DFT results

Within HSE06, an Y dopant on a Ta site in ferroelectric LiTaO3 [R3c] (atoms exchanged with reservoirs of the pure elements) (remark: a hybrid suits this metal reservoir poorly; not checked against measurements) is found to have a defect formation energy at mid-gap of 1.54 eV, an energetically most favorable charge state, Fermi level halfway between VBM and CBM of -2 e, a formation energy at the VBM for charge state +4 of 0.36 eV, a formation energy at the VBM for charge state +3 of 0.82 eV, a formation energy at the VBM for charge state +2 of 1.71 eV and a formation energy at the VBM for charge state -2 of 7.02 eV.
A substitutional S dopant in diamond (C) (atoms exchanged with reservoirs of the pure elements) was studied in r²SCAN with HSE06 band edges (remark: not checked against measurements), where its defect formation energy at mid-gap equals 9.94 eV and its energetically most favorable charge state, Fermi level halfway between VBM and CBM equals 1 e.
Within r²SCAN+rVV10 with HSE06 band edges, a Na dopant on a Zn site in zinc blende ZnTe (atoms exchanged with reservoirs of the pure elements) (remark: not checked against measurements) is found to have a defect formation energy at mid-gap of -0.13 eV and an energetically most favorable charge state, Fermi level halfway between VBM and CBM of -1 e.
A La dopant on a Ga site in zinc blende GaSb [F-43m] (atoms exchanged with reservoirs of the pure elements) was studied in HSE06 (remark: an unsure finite-size correction; a hybrid suits this metal reservoir poorly; not checked against measurements), where its defect formation energy at mid-gap equals 0.03 eV, its energetically most favorable charge state, Fermi level halfway between VBM and CBM equals 0.00 e and its formation energy at the VBM for charge state 0 equals 0.03 eV.